HSE06 run on orthorhombic Sc2Pt5Ge (space group Pbam, No. 55), substitutional Au on the Pt site (Au_Pt) (site 2 of 3), x_Au = 5% finished: electronic DOS in a window of about ±0.4 eV centered on the Fermi energy = 0.331 states/eV per atom
LDA run on tetragonal In4Sb3Se (space group I-42m, No. 121) finished: electronic DOS in a window of about ±0.4 eV centered on the Fermi energy = 0.287 states/eV per atom
PBEsol run on cubic ScTaRuIr (space group F-43m, No. 216), substitutional Zr on the Ta site (Zr_Ta), site fraction 1/8 finished: electronic DOS in a window of about ±0.4 eV centered on the Fermi energy = 0.787 states/eV per atom
PBEsol run on Co3Pd2CuSe8 (space group R3m), neutral Cu-on-Pd antisite (4-fold site), 28-atom cell finished: electronic DOS in a window of about ±0.4 eV centered on the Fermi energy = 0.457 states/eV per atom
optB88-vdW run on tetragonal Ta3Mn (space group P4/mmm, No. 123) finished: electronic DOS in a window of about ±0.4 eV centered on the Fermi energy = 0.720 states/eV per atom
TM run on trigonal ZrCuAl (space group P31m, No. 157), neutral Zr vacancy (V_Zr), 27-atom supercell finished: electronic DOS in a window of about ±0.4 eV centered on the Fermi energy = 0.594 states/eV per atom
r2SCAN+SOC run on tetragonal ZrNi2Ge3 (space group I4/mmm, No. 139), substitutional Bi on the Ge site (Bi_Ge) (5-fold site), site fraction 1/12 finished: electronic DOS in a window of about ±0.4 eV centered on the Fermi energy = 0.411 states/eV per atom
LDA run on tetragonal Sr2Zn4AlGe3 (space group P-4m2, No. 115), neutral Ge vacancy (V_Ge) (4-fold site), 30-atom supercell finished: electronic DOS in a window of about ±0.4 eV centered on the Fermi energy = 0.270 states/eV per atom
optB88-vdW run on KTlAu2Te2 (space group P-3m1), neutral Au vacancy, 24-atom cell finished: electronic DOS in a window of about ±0.4 eV centered on the Fermi energy = 0.191 states/eV per atom
HSE06 run on monoclinic Mn4CrO8 (space group C2/m, No. 12) (remark: not the ground state) finished: electronic DOS in a window of about ±0.4 eV centered on the Fermi energy = 0.006 states/eV per atom, highest spin moment of any atom = 4.360 Bohr magnetons
r2SCAN run on Ag2SnAsSe4 (space group P1) finished: electronic DOS in a window of about ±0.4 eV centered on the Fermi energy = 0.386 states/eV per atom
HSE06 run on hexagonal Ti2Nb3CN4 (space group P-6m2, No. 187), neutral Ti vacancy (V_Ti), 40-atom supercell finished: electronic DOS in a window of about ±0.4 eV centered on the Fermi energy = 0.230 states/eV per atom
HSE06 run on Nb2RhS6, sheet finished: electronic DOS in a window of about ±0.4 eV centered on the Fermi energy = 0.183 states/eV per atom
PBEsol run on trigonal Zr3O (space group P-31c, No. 163) finished: electronic DOS in a window of about ±0.4 eV centered on the Fermi energy = 0.581 states/eV per atom
optPBE-vdW run on Mn23C6 (space group Fm-3m), Ti substituting for Mn (12-fold site), 1 in 23 (remark: doubtful) finished: electronic DOS in a window of about ±0.4 eV centered on the Fermi energy = 1.165 states/eV per atom, spin polarization P close to the Fermi level = 9.18 %, total spin magnetic moment of the cell = 13.12 Bohr magnetons, highest spin moment of any atom = 2.459 Bohr magnetons
WC run on tetragonal Mg2ZrPt3 (space group P4/mmm, No. 123) finished: electronic DOS in a window of about ±0.4 eV centered on the Fermi energy = 0.491 states/eV per atom